## TbFe3(BO3)4 (No. 155)
r2SCAN+U and HSE06 results
highest polar LO phonon frequency: 1427 1/cm

## hexagonal Na3Sb, electron transport
r2SCAN+SOC results
Seebeck coefficient S at T = 300 K and doping concentration 1e+18 cm⁻³: -229 μV K⁻¹
Seebeck coefficient S at T = 300 K and doping concentration 1e+19 cm⁻³: -81 μV K⁻¹
Seebeck coefficient S at T = 300 K and doping concentration 1e+20 cm⁻³: -24 μV K⁻¹

## La2Pd2In (No. 127)
r2SCAN results
plasma frequency along the a axis: 3.4 eV
ω_p (E ∥ c): 3.7 eV

## Ba3Fe2NbO9 (P-3m1)
r2SCAN+U results
1D u_rms(Ba) at 0 K: 0.034 Å
1D u_rms(Fe) at 0 K: 0.039 Å
1D u_rms(Nb) at 0 K: 0.030 Å
1D u_rms(O) at 0 K: 0.059 Å